Calculations on L12 YbIn<sub>3</sub> with Ziman's formula (on r2SCAN's electron-phonon coupling, with PBEsol's spin-orbit correction) yield a (1/ρ)(dρ/dT) of the phonon-limited resistivity at 300 K in r2SCAN with any SOC correction of 0.343 % per K.
With Ziman's formula (on r2SCAN's electron-phonon coupling, with PBEsol's spin-orbit correction), we obtain for InHf<sub>3</sub>N<sub>2</sub> [No. 194] a (1/ρ)(dρ/dT) of the phonon-limited resistivity at 300 K in r2SCAN with any SOC correction of 0.397 % per K.
With Ziman's formula (on r2SCAN's electron-phonon coupling, with PBEsol's spin-orbit correction), we obtain for CaHf<sub>3</sub>N<sub>4</sub> [No. 166] (spin-orbit: if heavy) a (1/ρ)(dρ/dT) of the phonon-limited resistivity at 300 K in r2SCAN with any SOC correction of 0.410 % per K.
Calculations on AcHgIn [C2/m] with Ziman's formula (on r2SCAN's electron-phonon coupling, with PBEsol's spin-orbit correction) yield a (1/ρ)(dρ/dT) of the phonon-limited resistivity at 300 K in r2SCAN with any SOC correction of 0.339 % per K.
Calculations on Sn3Te4 [R-3m] (spin-orbit: if heavy) with Ziman's formula (on r2SCAN's electron-phonon coupling, with PBEsol's spin-orbit correction) yield a (1/ρ)(dρ/dT) of the phonon-limited resistivity at 300 K in r2SCAN with any SOC correction of 0.340 % per K.
With Ziman's formula (on r2SCAN's electron-phonon coupling, with PBEsol's spin-orbit correction), we obtain for Sc5Re2C7 [Cmmm] a (1/ρ)(dρ/dT) of the phonon-limited resistivity at 300 K in r2SCAN with any SOC correction of 0.470 % per K.
With Ziman's formula (on r2SCAN's electron-phonon coupling, with PBEsol's spin-orbit correction), we obtain for ScTaC [No. 166] (spin-orbit: if heavy) a (1/ρ)(dρ/dT) of the phonon-limited resistivity at 300 K in r2SCAN with any SOC correction of 0.429 % per K.
Calculations on Hf3BN2 [Immm] with Ziman's formula (on r2SCAN's electron-phonon coupling, with PBEsol's spin-orbit correction) yield a (1/ρ)(dρ/dT) of the phonon-limited resistivity at 300 K in r2SCAN with any SOC correction of 0.457 % per K.
Calculations on BiCuSe [No. 31] with Ziman's formula (on r2SCAN's electron-phonon coupling, with PBEsol's spin-orbit correction) yield a (1/ρ)(dρ/dT) of the phonon-limited resistivity at 300 K in r2SCAN with any SOC correction of 0.340 % per K.
Calculations on SbTeSe4 [P2/m] with Ziman's formula (on r2SCAN's electron-phonon coupling, with PBEsol's spin-orbit correction) yield a (1/ρ)(dρ/dT) of the phonon-limited resistivity at 300 K in r2SCAN with any SOC correction of 0.341 % per K.
Calculations on Al<sub>2</sub>Hf<sub>5</sub>N<sub>3</sub> [No. 166] with Ziman's formula (on r2SCAN's electron-phonon coupling, with PBEsol's spin-orbit correction) yield a (1/ρ)(dρ/dT) of the phonon-limited resistivity at 300 K in r2SCAN with any SOC correction of 0.403 % per K.
With Ziman's formula (on r2SCAN's electron-phonon coupling, with PBEsol's spin-orbit correction), we obtain for Ca<sub>3</sub>Pt<sub>3</sub>Al [No. 63] a (1/ρ)(dρ/dT) of the phonon-limited resistivity at 300 K in r2SCAN with any SOC correction of 0.356 % per K.